DFT results

- Al4Ta2Y [I4/mmm]: r²SCAN wavelength (dip in reflectance) 670 nm, reflectance (dip in reflectance) 49 %
- KMgNiAtO6 [P312]: r2SCAN+U field gradient Vzz (K) -1.63 ×10²¹ V/m², field gradient's asymmetry (K) 0.00, quadrupole coupling size (K) 2.38 MHz, highest NQR line (K) 1.19 MHz, field gradient Vzz (Mg) 1.10 ×10²¹ V/m², field gradient's asymmetry (Mg) 0.00
- ZnMg4Ba [Pmma]: r²SCAN energy of formation -0.10 eV per atom
- Rh2Mg4La [P42/mnm]: r²SCAN electrons per atom (filled shells, La 5d) 2.4, band centre from the Fermi level (filled shells, La 5d) -2.30 eV, electrons per atom (filled shells, La 4f) 0.2, band centre from the Fermi level (filled shells, La 4f) -1.65 eV, electrons per atom (filled shells, Rh 4d) 8.8, band centre from the Fermi level (filled shells, Rh 4d) -2.19 eV